{"formula": "tetragonal Pt2Y2O5", "sg": "P42/m", "xc": "optB88-vdW", "remark": "doubtful: it includes the strain energy of another functional's geometry", "formation energy from the elements [eV/atom]": -2.54}
{"formula": "RbCN5O2", "sg": "Cc", "xc": "SevenNet-0 (machine-learned potential)", "formation energy from the elements [eV/atom]": -0.21}
{"formula": "orthorhombic Os4O5", "sg": "Cmcm", "xc": "DFT-HSE06", "formation energy from the elements [eV/atom]": 0.07}
{"formula": "tetragonal Mg2Pb6TeSSe6", "sg": "I4mm", "xc": "DFT-PBEsol", "formation energy from the elements [eV/atom]": -0.62}